H₂S on θ = 0.25 ML O (fcc hollows, 2×2) on Ir(111), coverage 0.98 per nm², intact by vdW-DF2 (remark: not checked against measurements) -> adsorption energy (negative if bound) -0.86 eV
CoCp(CO)2 adsorbed on amorphous Al2O3 with 7.2 OH per nm², coverage 0.90 per nm², intact by rev-vdW-DF2//r2SCAN+rVV10 (remark: not checked against measurements; one small patch, and a learned potential made the glass; the surface is metastable, as it has a lower form) -> adsorption energy (negative if bound) -0.79 eV
CH3CHCHC(CH3)O adsorbed on Al/Rh-terminated RhAl(110) by rev-vdW-DF2 (remark: this method missed its lab check) -> adsorption energy E_ads (negative = bound) -1.73 eV, energy of formation from CH₄(g), H₂O(g) and H₂(g) 3.66 eV
thiophene adsorbed on fluorinated monoclinic HfO2(-111), with 18.3 F per nm², coverage 0.76 per nm², intact by RPBE-D3//r2SCAN+rVV10 (remark: not checked against measurements; the surface is metastable, as it has a lower form; a bond of the surface opens) -> adsorption energy (negative if bound) -0.42 eV
(3-aminopropyl)triethoxysilane adsorbed on α-cristobalite SiO2(101) with 4.9 single silanols per nm², coverage 0.61 per nm², intact by rev-vdW-DF2//r2SCAN+rVV10 (remark: the same calculation in r2SCAN+rVV10 missed its lab check) -> adsorption energy (negative if bound) -1.52 eV
Co(CO)₃(NO) on an initially clean (110) surface of RuAl, coverage 1.00 per nm², intact by rev-vdW-DF2 (remark: the same calculation in r2SCAN+rVV10 missed its lab check; at best metastable, as a reacted form is lower in r2SCAN+rVV10) -> adsorption energy (negative if bound) -3.53 eV
H2O adsorbed on Si(111), with one OH on each top Si atom, coverage 0.87 per nm², intact by ωB97M-V//r2SCAN+rVV10 (remark: not checked against measurements; an idealized termination) -> adsorption energy (negative if bound) -0.75 eV
atomic hydrogen on the bare GaN(101̄0) surface, coverage 1.01 per nm² by RPBE-D3//r2SCAN+rVV10 (remark: not checked against measurements) -> adsorption energy (negative if bound) -2.98 eV, adsorption energy referenced to half a gas-phase H₂ molecule -0.69 eV
O₂* on tetragonal MoSi₂(110) (Mo/Si termination) by optB88-vdW//rev-vdW-DF2 (remark: the same calculation in rev-vdW-DF2 missed its lab check; some starts fell apart, so it may be short-lived) -> adsorption energy E_ads (negative = bound) -2.87 eV, formation energy ΔE_f with respect to gaseous H₂O and H₂ 1.90 eV
GeCl4 adsorbed on hydroxylated monoclinic ZrO2(-111), with 4.5 bridging OH per nm², coverage 0.75 per nm², intact by HSE06-D3//r2SCAN+rVV10 (remark: not checked against measurements; a bond of the surface opens) -> adsorption energy (negative if bound) -2.32 eV
Hf(NEt2)4 adsorbed on Ru(0001), with a full layer of H in fcc hollows, coverage 0.63 per nm², intact by rev-vdW-DF2 (remark: not checked against measurements; at best metastable, as a reacted form is lower in r2SCAN+rVV10) -> adsorption energy (negative if bound) -1.10 eV
CH2CCH2 adsorbed on Si-terminated IrSi(011) (axes b < a < c) by optB88-vdW//rev-vdW-DF2 (remark: the same calculation in rev-vdW-DF2 missed its lab check) -> adsorption energy E_ads (negative = bound) -1.69 eV, formation energy ΔE_f with respect to gaseous CH₄ and H₂ 2.95 eV
SiF3N(CH3)2 adsorbed on Si-terminated C54-TiSi2(111) by optB88-vdW//rev-vdW-DF2 (remark: the same calculation in rev-vdW-DF2 missed its lab check) -> adsorption energy E_ads (negative = bound) -0.62 eV, formation energy with respect to gaseous CH₄, NH₃, SiH₄, HF and H₂ -3.40 eV
HCN adsorbate on CoSi₂(111), Si-terminated by RPBE//rev-vdW-DF2 (remark: the same calculation in rev-vdW-DF2 missed its lab check) -> adsorption energy E_ads (negative = bound) -0.70 eV, energy of formation from CH₄(g), NH₃(g) and H₂(g) 2.50 eV
Ta(NtBu)(NEt2)3 adsorbed on bare bixbyite Y2O3(111), coverage 0.52 per nm², intact by ωB97M-V//r2SCAN+rVV10 (remark: not checked against measurements) -> adsorption energy (negative if bound) -3.17 eV
EtOH adsorbed on 4H-SiC(0001), with one H on each top Si atom, coverage 1.02 per nm², intact by ωB97M-V//r2SCAN+rVV10 (remark: not checked against measurements) -> adsorption energy (negative if bound) -0.25 eV
Si₃H₈ adsorbate on Mo₃Si(110), Si-terminated by rev-vdW-DF2 (remark: this method missed its lab check) -> adsorption energy E_ads (negative = bound) -2.16 eV, formation energy ΔE_f with respect to gaseous SiH₄ and H₂ -2.00 eV
adsorbed SiHF₃ on the Ru/Si-terminated (110) surface of CsCl-type RuSi by r2SCAN+rVV10//rev-vdW-DF2 (remark: the same calculation in rev-vdW-DF2 missed its lab check; a pose with a barely broken bond is lower; some starts fell apart, so it may be short-lived) -> adsorption energy E_ads (negative = bound) -0.26 eV, energy of formation from HF(g), SiH₄(g) and H₂(g) -4.42 eV
Hf(NMe2)4 adsorbed on bare In0.5Ga0.5As(110), coverage 0.51 per nm², intact by rev-vdW-DF2//r2SCAN+rVV10 (remark: the same calculation in r2SCAN+rVV10 missed its lab check; the alloy is an ordered stand-in) -> adsorption energy (negative if bound) -1.47 eV
adsorbed SiH₂(CH₃)₂ on Co(0001) by RPBE//rev-vdW-DF2 (remark: the same calculation in rev-vdW-DF2 missed its lab check; some starts fell apart, so it may be short-lived) -> adsorption energy E_ads (negative = bound) 0.20 eV, energy of formation from CH₄(g), SiH₄(g) and H₂(g) 0.85 eV
AlCl adsorbed on Al-terminated θ-CuAl2(001) precovered with 15.7 Al per nm², 1.46 nm² cell by optB88-vdW//rev-vdW-DF2 (remark: the same calculation in rev-vdW-DF2 missed its lab check on clean surfaces; the surface itself rearranges; an adsorbed state may be short-lived) -> adsorption energy E_ads (negative = bound) -1.89 eV, ΔE_ads relative to the clean surface (positive = weaker adsorption) -0.26 eV
EtCOOH adsorbed on bare Ge(100), with buckled dimers (p(2×2)), coverage 0.78 per nm², intact by RPBE-D3//r2SCAN+rVV10 (remark: the same calculation in r2SCAN+rVV10 missed its lab check) -> adsorption energy (negative if bound) -0.63 eV
atomic Cl adsorbed on amorphous InGaZnO4 with 6.9 OH per nm², coverage 0.86 per nm² by rev-vdW-DF2//r2SCAN+rVV10 (remark: not checked against measurements; one small patch, and a learned potential made the glass; the surface is metastable, as it has a lower form) -> adsorption energy (negative if bound) -1.46 eV, adsorption energy referenced to half a gas-phase Cl₂ molecule -0.05 eV
RuO₄ over hydroxylated h-La₂O₃(0001) (hexagonal, 10.0 OH per nm²), coverage 0.83 per nm², intact by rev-vdW-DF2//r2SCAN+rVV10 (remark: not checked against measurements; one of several forms of this termination; the surface is metastable, as it has a lower form) -> adsorption energy (negative if bound) -0.80 eV
MoH2Cp2 adsorbed on Mo(110) precovered with 6.8 O per nm², 1.75 nm² cell by rev-vdW-DF2 (remark: this method missed its lab check on clean surfaces) -> adsorption energy E_ads (negative = bound) -3.05 eV
Al(CH3CH(CH2)CH3)2(iPr-amd) adsorbed on Al/Co-terminated CoAl(110), iPr-amd: N,N'-diisopropylacetamidinate by RPBE//rev-vdW-DF2 (remark: the same calculation in rev-vdW-DF2 missed its lab check) -> adsorption energy E_ads (negative = bound) 1.91 eV, E_f (vs. Al(s), CH₄(g), NH₃(g), H₂(g)) 15.72 eV
adsorbed CH₃OH on W(110) by RPBE//rev-vdW-DF2 (remark: the same calculation in rev-vdW-DF2 missed its lab check) -> adsorption energy E_ads (negative = bound) -0.32 eV, energy of formation from CH₄(g), H₂O(g) and H₂(g) 0.96 eV
NH₃(ads) on the mixed Ni–Si termination of NiSi(010) (unit cell edges b < a < c) by optB88-vdW//rev-vdW-DF2 (remark: the same calculation in rev-vdW-DF2 missed its lab check) -> adsorption energy E_ads (negative = bound) -1.07 eV
substrate-free MoS₂ monolayer with sulfur vacancies on 1/16 of its top-face S sites and adsorbed HF, coverage 0.72 per nm², intact by rev-vdW-DF2//r2SCAN+rVV10 (remark: not checked against measurements) -> adsorption energy (negative if bound) -0.19 eV
Zr(NMe2)4 adsorbed on fluorinated β-Ga2O3(010), with 2.9 terminal F and 8.7 bridging F per nm², coverage 0.73 per nm², intact by HSE06-D3//r2SCAN+rVV10 (remark: not checked against measurements; the surface is metastable, as it has a lower form; a bond of the surface opens) -> adsorption energy (negative if bound) -3.90 eV
SiF₂ adsorbate on dimerized Si₀.₅Ge₀.₅(100), 2×1 reconstruction, every dimer atom carrying exactly one H, coverage 0.82 per nm², intact by rev-vdW-DF2//r2SCAN+rVV10 (remark: not checked against measurements; one random arrangement of the alloy; at best metastable, as a reacted form is lower in r2SCAN+rVV10) -> adsorption energy (negative if bound) -0.36 eV
ethanethiol on the bare RuO₂(110) surface, coverage 0.85 per nm², intact by vdW-DF2 (remark: the same calculation in r2SCAN+rVV10 missed its lab check; at best metastable, as a reacted form is lower in r2SCAN+rVV10) -> adsorption energy (negative if bound) -1.51 eV